Computed values

crystal; system; theory; remark; result
pristine (110) facet of Mo; ordered monolayer of the thiol C4H10S (R-SH → RS* + ½ H2, R = butyl), coverage 4.77 molecules nm⁻², 1 per surface cell; BEEF-vdW on rev-vdW-DF2 geometries; "this kind of calculation missed its lab check; such changes were mostly too negative"; work function shift ΔΦ on coating -2.08 eV
gas-phase ion-pair formation e⁻ + Ta(vinyl)F4 → Ta(vinyl)F3⁺ + F⁻ + e⁻; -; r2SCAN-D4//ωB97X-D3(BJ); not checked against measurements; 0 K thermochemical threshold energy 9.67 eV
gaseous CrO2Br2; name: dibromodioxochromium; ωB97M-V without VV10//ωB97X-D3(BJ); -; permanent electric dipole moment 0.78 D
gas-phase reaction SiH3(NHiPr) → SiH4 + HN=CMe2; -; ωB97M-V//PBE0-D3(BJ); not checked against measurements; "reaction enthalpy ΔH_r at T = 298 K 120.6 kJ mol⁻¹; free energy change ΔG for the reaction at 298 K, 1 bar 79 kJ mol⁻¹; free energy change ΔG for the reaction at 500 K, 1 bar 49 kJ mol⁻¹; free energy change ΔG for the reaction at 700 K, 1 bar 21 kJ mol⁻¹"